DFT results

| compound | space group | theory | result |
|---|---|---|---|
| NaFePt2O6 | P21/m | the learned potential PET-OMATPES, at its own relaxed structure and not DFT's | volume after relaxation with a machine learning potential 13.34 Å³ per atom; ML-potential energy of formation for structures optimised with the same potential -0.977 eV/atom; machine-learned force field energy above the hull of competing phases at MLFF-optimised geometries 86 meV atom⁻¹ |
| Rb2TcI6 | I4/m | r2SCAN+rVV10 | magnetization M 0.0 μB per atom |